formula; space group; functional; result
Hf3C2O2; R-3m; r2SCAN meta-GGA; net spin moment 0.00 μB per atom
BaIn2SiS6; P31, no. 144; HSE06+D3; V/N 24.1 Å^3/atom
RuBe2H6; R-3, no. 148; r2SCAN meta-GGA; V/N 7.7 Å^3/atom
CaPbAl4Si4O16; P-3, no. 147; r2SCAN+rVV10; bulk modulus 108 GPa